Ag2TiO3 (C2/c), element: Ag by r2SCAN, initial state alone => average silver 3d5/2 XPS binding energy (initial-state estimate) 366.03 eV, range of initial-state Ag 3d5/2 binding energies across sites 0.74 eV